compound, system, method, a_iso(¹¹B) [MHz], dipolar hyperfine coupling T of ¹¹B (A∥ = a_iso + 2T) [MHz], ¹¹B quadrupolar coupling constant C_Q [MHz], local spin population from Voronoi analysis [electrons]
h-BN, "nearest-neighbor V_N–Si_B pair, at the measured lattice, charge -1, spin 1/2, about C2 symmetry, nucleus: B with 3 N at 1.40 to 1.44 Å, 4.13 Å from the atom with the most spin, mean of 2 alike", PBEsol on HSE06 geometries, 4.09, 0.98, 3.50, 0.008